Calculated properties

Y$_3$La$_4$S$_8$ (C2/m)
functional: r²SCAN+rVV10
volume: 24.7 Å³ per atom

RbHgRhF6 (P312)
functional: r²SCAN
formation energy: -2.05 eV per atom

CuRhY$_2$ (Amm2)
functional: r²SCAN
resistivity times mean free path along worst axis: 20.5 ×10⁻¹⁶ Ω m²

BaRhB$_2$O$_6$ (R$\bar{3}$)
functional: r²SCAN
hole mass (in the ab plane): 2.9 m_e
hole mass (along c): 5.1 m_e